| Crystal | Case | Theory | Remark | Anisotropic ¹⁹³Ir hyperfine constant b (A∥ = a + 2b) [MHz] |
|---|---|---|---|---|
| argutite (germanium(IV) oxide) | Ir_{Ge}, charge +1, spin 1, about D2h symmetry, nucleus: Ir with 6 O at 1.92 to 1.93 Å, part of the defect and with the most spin | HSE06 hybrid DFT | transition-metal guests' couplings missed their lab check; the orbital term is left out, and may be large; the isotropic part lacks core polarization; in a test radical the isotropic part was over 25% off the all-electron value | 10.5 |